formula  symmetry  case  method  remark  result  observed
BaLa2O4  No. 63  -  r2SCAN meta-GGA  without LO-TO splitting  maximum zone-center phonon frequency (no LO-TO splitting) 516 cm⁻¹  -
YAl2CNO  R-3m  -  DFT-LDA  -  V/N 12 Å3/atom  -
Cd4HgSeTe4  No. 44  -  r2SCAN meta-GGA  -  ΔH_f -0.5 eV per atom  -
LiY2C3O9F  No. 187  -  TASK  -  directionally averaged hole effective mass (harmonic mean) 1.736 m_e  -
GaAlBP3  No. 44  at the lattice parameters of GaAlBAs3  rSCAN  -  computed direct band gap 1.278 eV  -
In2GaAlO6  P-6m2  at 5 GPa  DFT (PBEsol)  without LO-TO splitting  maximum zone-center phonon frequency (no LO-TO splitting) 746 cm⁻¹  -
BAl2As3  No. 156  -  DFT-LDA  -  V/N 19 Å3/atom  -
TlSiS3  No. 162  (0001) biaxial strain, ε = +1.5%  DFT-LDA  -  wavenumber of the lowest-lying optical phonon at the Brillouin zone centre (negative if imaginary) 25.56 cm⁻¹  -
VNi  No. 221  -  DFT (PBEsol)  -  density of states within about 0.2 eV of the Fermi energy 1.703 states/eV per atom; Fermi-surface average of v_F 2.643 10⁵ m/s; spin polarization near E_F 6.70 %; largest local spin magnetic moment μ_spin 0.749 Bohr magnetons  -
Pb4HgSTe4  No. 160  -  DFT-LDA  -  ΔH_f -0.1 eV per atom  -
Hf3RuGa2  No. 123  -  DFT-LDA  -  V/N 17 Å3/atom  -
WRu2Ir  No. 40  -  r2SCAN meta-GGA  -  V/N 14 Å3/atom  -
SnO  No. 198  -  r2SCAN meta-GGA  without LO-TO splitting  maximum zone-center phonon frequency (no LO-TO splitting) 429 cm⁻¹  -
Y2SbSe  No. 166  -  r2SCAN meta-GGA  -  ΔH_f -1.7 eV per atom  -
SrBi2S4  No. 166  -  mBEEF  doubtful: it includes the strain energy of another functional's geometry  ΔH_f -0.9 eV per atom  -
RbIrS2  P-3m1  -  AM05  -  computed E_gap 1.2 eV  -
ZnP2  No. 33  -  HSE06 hybrid DFT  -  a 9.299 Å; b-axis lattice constant 5.136 Å; lattice constant c 5.023 Å; mass per unit volume 3.525 g/cc; mean nearest-neighbor separation 2.238 Å  ZnP2 (β, monoclinic, P21/c): density = 3.55 g/cm³
V4ZnCuC2  No. 187  -  r2SCAN meta-GGA  doubtful: the average over energy may be far from the value at the Fermi level itself, and can even change the other way  density of states within about 0.2 eV of the Fermi energy 0.711 states/eV per atom  -
3R-WSe2  No. 160  (0001) biaxial strain, ε = +0.5%  r2SCAN+D3(BJ)  -  strain energy E_s 0.711 meV per atom; average in-plane normal stress (+ tensile, − compressive) 1.171 GPa  -
Ta4Au  I4/m  -  HSE06 hybrid DFT  -  V/N 18 Å3/atom  -
HfSTe  P3m1  -  r2SCAN+D3(BJ)  -  ΔH_f -1.4 eV per atom  -
InGeGaTe3  No. 107  (100) biaxial strain, ε = -1%  r2SCAN meta-GGA  -  wavenumber of the lowest-lying optical phonon at the Brillouin zone centre (negative if imaginary) -67.77 cm⁻¹  -
H2GaCl5  No. 1  -  DFT-LDA  -  computed E_gap 3.8 eV  -
La2Cu2GeAl  No. 187  at the lattice parameters of La2Cu2GeSn  SG4  -  computed E_gap 0.0 eV  -